DFT results

Q: What does r²SCAN+D3(BJ) give for Mg4S3Te (Pm, no. 6)?
A: The theoretical band gap is 2.74 eV.

Q: What does rev-vdW-DF2 give for TaNbW2SSe7 (Pm)?
A: The theoretical band gap is 0.00 eV.

Task: estimate the GGA-PBEsol result for GaCl2 (gallium dichloride) (Pnna, no. 52).
Answer: theoretical band gap 3.40 eV

Q: What does PBE0@PBE give for BiSb3Se3Te3 (Cm, no. 8) (remark: doubtful: the step to a band edge, which was taken from another method's bands, may not hold here)?
A: The theoretical band gap is 0.41 eV.

Q: What does r²SCAN give for the (1 0 0) surface plane of HfO2 (hafnium oxide) (P42/nmc, no. 137) (d_slab = 5.3 Å)?
A: The theoretical band gap is 3.01 eV.
As measured, bulk HfO2 (phase not stated) has a band gap of 5.8 eV (approximate value).

Task: estimate the HSE06@PBE result for the (11-20) surface plane of PbSnSSe (R3m, no. 160) (d_slab = 4.3 Å).
Answer: theoretical band gap 1.95 eV

Q: What does r²SCAN give for Au2AgSn3 (P-6m2, no. 187)?
A: The theoretical band gap is 0.00 eV.

Task: estimate the HSE result for WMoO6 (Amm2).
Answer: theoretical band gap 1.14 eV